(1 1 0)-oriented zinc-blende GeSn surface, 10.8 Å film, hydrogen-capped; PBE+D3 (remark: doubtful: it includes the strain energy of another functional's geometry); surface energy relative to the bulk and H2 molecules 0.504 J/m²
CsLaSi4 (space group No. 20); PBE; density of states within about 0.4 eV of the Fermi level 0.313 states/eV per atom
WC-type NNb, neutral niobium monovacancy, 54-atom cell; PBE; density of states within about 0.4 eV of the Fermi level 0.190 states/eV per atom
MgZnAl4O8 (space group F-43m); RPBE; electron effective mass 0.36 m_e
BrPPt (space group No. 156), nanosheet, 1 layer; LDA (remark: doubtful); electron affinity 4.4 eV
GeSb2Te4 (space group R-3m), (10-11) surface, 11.0 Å film; PET-MAD-S 1.6 (machine-learned potential); surface energy 0.2 J/m2
Ni2InBi (space group Pmn21), (100) surface, 8.1 Å film; r²SCAN; computed band gap 0.0 eV
(1 0 0)-oriented NbSb2Ta surface (space group No. 44), 5.5 Å film; PBEsol; surface energy 1.8 J/m2